With r2SCAN meta-GGA, we obtain for MoRh4Cu (I422) a volume per atom of 14.4 Å3/atom.